orthorhombic CdCoO2 (Cmmm) / DFT-PBEsol (remark: doubtful: it includes the strain energy of another functional's geometry) / formation energy -0.6 eV per atom
Bi2FeAlO6 (R3) / RPBE (remark: not the ground state; doubtful: it includes the strain energy of another functional's geometry) / formation energy -1.5 eV per atom